Simulation summary

[HSEsol] SnLa₂Te₃ in P-4m2: calculated energy gap = 0.17 eV
[PBE0] KCO₂F in Pna2₁: volume per atom = 16.5 Å^3/atom
[DFT-r2SCAN] Ga₂InLa₂ in Pmmm: enthalpy of formation = -0.72 eV/atom
[DFT-r2SCAN] ScYSi₃ in Fmmm: net magnetic moment μ = 0.00 μ_B/atom
[DFT-r2SCAN] HfNa₂O₃ in C2/c: volume per atom = 12.2 Å^3/atom
[r2SCAN+rVV10 with independent particles and HSE06's gap] HgYBr₃ in P-3, gap: HSE06, wavelength: 589, thickness: 500: electronic contribution to the relative permittivity at the independent-particle level = 4.78
[DFT-r2SCAN] MoLi₂O₄ in Fddd, without spin polarization: enthalpy of formation = -2.28 eV/atom [experiment: MoLi2O4 (R-3): formation enthalpy = -363.36 kcal/mol (298 K)]
[DFT-r2SCAN] Th6InAl in Fm-3m: incompressibility = 66 GPa
[r2SCAN+U] RuScNi₂O₆ in R3: volume per atom = 10.5 Å^3/atom
[DFT-r2SCAN] Y2NiSi3 in P6/mmm: mass per unit volume = 4.81 g/cm^3, formation energy with respect to competing phases = -20 meV per atom, cohesive energy of the solid = 5.38 eV/atom, DOS at EF = 0.37 per eV per atom
[DFT-PBE] Al₂PtO₄H in R-3m: mass per unit volume = 7.04 g/cm^3, formation energy with respect to competing phases = 20 meV per atom, cohesive energy of the solid = 5.50 eV/atom, DOS at EF = 0.07 per eV per atom
[DFT-r2SCAN] AgCrSe2 in R3m: enthalpy of formation = -0.58 eV/atom
[r2SCAN+U] NiCrO3 in R3c: transport spin polarization for the optimal current direction = 0.0 %, max. AM spin splitting = 0.00 eV, average altermagnetic (AM) splitting of opposite-spin bands = 0.000 eV, energy gain of the most stable altermagnetic configuration over the lowest non-altermagnetic one = -156.0 meV per magnetic atom
[DFT-HSE06] Li₂PdC₂O₆ in P-1: net magnetic moment μ = 0.00 μ_B/atom
[r2SCAN+rVV10] Al₂Ge₂O₉H₄ in P1: mass per unit volume = 3.36 g/cm^3, formation energy with respect to competing phases = 50 meV per atom, cohesive energy of the solid = 4.99 eV/atom
[DFT-r2SCAN] ScNi4Cd in F-43m: calculated energy gap = 0.00 eV
[DFT-r2SCAN] Ta₂LaBaN₅ in P4/mmm: net magnetic moment μ = 0.00 μ_B/atom
[DFT-r2SCAN] Mo₃SI₄ in C2/m: volume per atom = 35.2 Å^3/atom
[DFT-r2SCAN] In₄Rh₄La in P4/nmm: net magnetic moment μ = 0.00 μ_B/atom
[r2SCAN+rVV10] Tl2PoSe4 in C2/m: net magnetic moment μ = 0.00 μ_B/atom
[DFT-r2SCAN] CuZrF6 in P-1: net magnetic moment μ = 0.00 μ_B/atom
[DFT-HSE06] VCaHO₂ in I4/mcm: max. atomic moment = 1.29 μB, magnetic polarization J = 0.00 T, energy by which FM order is favored over the best competing order = -150 meV per magnetic atom
[a test of r2SCAN+U's magnetic order (no splitting calculated)] LiMo2O4 in P4122: HSE06 mean altermagnetic band splitting = 0.000 eV
[DFT-r2SCAN] Sr2BeMnN4 in Cmc21: mass per unit volume = 4.63 g/cm^3, formation energy with respect to competing phases = 57 meV per atom, cohesive energy of the solid = 4.61 eV/atom
[r2SCAN+rVV10] NaCr3S3 in P63/m: enthalpy of formation = -0.88 eV/atom
[DFT-r2SCAN] CrMnAs2 in P-3m1: shear modulus = 49 GPa, Young's modulus of elasticity = 122 GPa
[r2SCAN+U] Y2CrVO8 in F222: volume per atom = 13.2 Å^3/atom
[DFT-r2SCAN] TaYBa₂O₆ in Fm-3m: volume per atom = 15.1 Å^3/atom
[PBEsol+DMFT at 600 K with a fixed double counting] CoPt5P in P4/mmm, double counting: fixed, kelvin: 600: magnetic-ion share of the DMFT DOS at the gap edge where that share is smaller (0 if gapless or if a wide band sets the gap) = 0.0 %
[DFT-r2SCAN] Li2Co(SO4)F2 in P-1: volume per atom = 10.1 Å^3/atom
[r2SCAN+rVV10] RuFe₂Cl₆ in C2/m: mass per unit volume = 3.83 g/cm^3, formation energy with respect to competing phases = 41 meV per atom, cohesive energy of the solid = 3.70 eV/atom
[r2SCAN+rVV10] IrLa₂Br₂ in P-3m1: enthalpy of formation = -1.56 eV/atom